| Compound | Space group | Case | Method | Result |
|---|---|---|---|---|
| WMoS3Se | Cm | under biaxial strain of +1.5% in the (100) plane | GFN1-xTB (tight binding) | cell volume per atom 18 Å^3/atom |
| Ge4STe3 | Pm | - | HSE06@PBE | computed minimum direct band gap 0.679 eV |
| In2GaAlS6 | R3 | ordering with R3 symmetry, 75% of pairs unlike | DFT (PBEsol) | cell parameter a 6.340 Å; cell length c 16.96 Å; D_calc 4.377 g/cc; average nearest-neighbor distance 2.445 Å |
| SrPCl | I4mm | - | DFT (PBE) | computed band gap E_g 0.0 eV |